Calculated properties

- Ti3Fe2Zn (No. 123), at 7.5 GPa: HSEsol calculated bandgap energy 0.0 eV
- TlI (Fm-3m), on the lattice of TlAt: DD-r2SCANH calculated bandgap energy 3.5 eV; vs expt.: unstrained TlI (Cmcm): band gap 2.79 eV
- GeO2 (Pa-3): MS1 calculated bandgap energy 1.5 eV; vs expt.: GeO2 (rutile, P42/mnm): optical gap 5.35 eV (direct-allowed transition)
- Rh2PtAl3 (P4/mmm), on the lattice of Rh2CuAl3: HSE calculated bandgap energy 0.0 eV